DFT results

PET-OMAD-S+D3(BJ) (machine-learned potential) predicts that MgCdZn2SeTe3 (Pm) has a Voigt–Reuss–Hill shear modulus of 16.87 GPa, a Hill Young's modulus E_H of 45.47 GPa, a frequency of the highest optical mode at Γ in the computed cell of 300.8 cm-1 and a ΔE_mix vs. Pmm2 Cd2Zn2SeTe3 and Pmm2 Mg2Zn2SeTe3 of 0.352 meV atom⁻¹.
SevenNet-l3i5 (machine-learned potential) predicts that Li4ZnCdCl8 (F-43m) has a Voigt–Reuss–Hill shear modulus of 11.21 GPa, a Hill Young's modulus E_H of 29.83 GPa, a frequency of the highest optical mode at Γ in the computed cell of 317.9 cm-1, a ΔE_mix vs. I41/amd Li2ZnCl4 and I41/amd Li2CdCl4 of 3.819 meV atom⁻¹, a Poisson's ratio (Hill) of 0.330 and a longitudinal acoustic velocity (polycrystalline average) of 4.050 km s⁻¹.
MACE-MPA-0 (machine-learned potential) gives LaBi2Pb (P4/mmm) a Voigt–Reuss–Hill shear modulus of 7.91 GPa, a Hill Young's modulus E_H of 22.53 GPa, a frequency of the highest optical mode at Γ in the computed cell of 88.09 cm-1, a Poisson's ratio (Hill) of 0.425, a longitudinal acoustic velocity (polycrystalline average) of 2.455 km s⁻¹ and a polycrystalline shear wave velocity of 0.887 km s⁻¹.
MACE-MPA-0 (machine-learned potential) predicts that Ni3In2Sb2 (Cm) has a Voigt–Reuss–Hill shear modulus of 40.72 GPa and a Hill Young's modulus E_H of 105.8 GPa.
MACE-MPA-0 (machine-learned potential) predicts that PdNi4 (R-3m) has a Voigt–Reuss–Hill shear modulus of 87.62 GPa, a Hill Young's modulus E_H of 229.8 GPa, a C11 of 342.4 GPa, a C12 of 150.8 GPa, a C13 of 121.5 GPa and a C33 of 354.8 GPa.
MACE-MPA-0+D3(BJ) (machine-learned potential) predicts that In4TeSe2S (P3m1) has a Voigt–Reuss–Hill shear modulus of 11.10 GPa, a Hill Young's modulus E_H of 29.16 GPa, a C11 of 58.15 GPa, a C12 of 21.74 GPa, a C13 of 10.65 GPa and a C33 of 39.26 GPa.
PET-MAD-S 1.6 (machine-learned potential) predicts that VWN2 (P-6m2) has a Voigt–Reuss–Hill shear modulus of 179.2 GPa, a Hill Young's modulus E_H of 449.8 GPa, a C11 of 541.3 GPa, a C12 of 199.4 GPa, a C13 of 149.4 GPa and a C33 of 678.0 GPa.
PET-OMAD-S (machine-learned potential) gives zinc-blende gallium(III) phosphide (F-43m) a Voigt–Reuss–Hill shear modulus of 45.04 GPa, a Hill Young's modulus E_H of 113.4 GPa, a C11 of 119.0 GPa, a C12 of 58.17 GPa, a C44 of 58.58 GPa and a frequency of the highest optical mode at Γ in the computed cell of 355.4 cm-1. In experiments on it, the shear modulus is 56.5 GPa, the Young's modulus is 142 GPa, the C11 is 142 GPa (293 K), the C12 is 62.5 GPa (cubic, single crystal) and the C44 is 70.3 GPa (zincblende, 300 K).
GFN1-xTB (tight binding) predicts that GeC3 (P-4m2) has a Voigt–Reuss–Hill shear modulus of 201.2 GPa, a Hill Young's modulus E_H of 490.6 GPa, a Poisson's ratio (Hill) of 0.219, a longitudinal acoustic velocity (polycrystalline average) of 10.34 km s⁻¹, a polycrystalline shear wave velocity of 6.201 km s⁻¹ and a Debye temperature from elastic constants of 996.0 K.
PET-OMat-S (machine-learned potential) gives ordered CoSi0.75Ge0.25 (Im-3m) a Voigt–Reuss–Hill shear modulus of 35.23 GPa, a Hill Young's modulus E_H of 99.46 GPa, a frequency of the highest optical mode at Γ in the computed cell of 305.4 cm-1 and a ΔE_mix vs. Pm-3m CoSi and Pm-3m CoGe of 28.20 meV atom⁻¹.
PET-OMat-S (machine-learned potential) predicts that BaAsBr (Cc) has a Voigt–Reuss–Hill shear modulus of 8.36 GPa, a Hill Young's modulus E_H of 22.65 GPa, a Poisson's ratio (Hill) of 0.355, a longitudinal acoustic velocity (polycrystalline average) of 2.852 km s⁻¹, a polycrystalline shear wave velocity of 1.353 km s⁻¹ and a Debye temperature from elastic constants of 138.0 K.
SevenNet-0+D3(BJ) (machine-learned potential) gives Sc4Zr2TiO12 (R-3) a Voigt–Reuss–Hill shear modulus of 83.15 GPa, a Hill Young's modulus E_H of 215.7 GPa, a C11 of 336.2 GPa, a C12 of 164.8 GPa, a C13 of 131.3 GPa and a C33 of 177.5 GPa.
SevenNet-0+D3(BJ) (machine-learned potential) gives ScIn2Al2N5 (R3m) a Voigt–Reuss–Hill shear modulus of 59.83 GPa, a Hill Young's modulus E_H of 159.8 GPa, a C11 of 257.0 GPa, a C12 of 112.8 GPa, a C13 of 101.2 GPa and a C33 of 319.6 GPa.
PBE gives Rb2LiFeF6 (P-3m1) a Voigt–Reuss–Hill shear modulus of 6.06 GPa and a Hill Young's modulus E_H of 16.73 GPa.
MACE-MPA-0 (machine-learned potential) predicts that Cs6Cl5Br (Cmmm) has a Voigt–Reuss–Hill shear modulus of 6.88 GPa and a Hill Young's modulus E_H of 17.96 GPa.
PET-OMat-S (machine-learned potential) gives Co2NiAg (P3m1) a Voigt–Reuss–Hill shear modulus of 57.48 GPa, a Hill Young's modulus E_H of 153.4 GPa, a C11 of 262.6 GPa, a C12 of 138.8 GPa, a C13 of 85.07 GPa and a C33 of 255.7 GPa.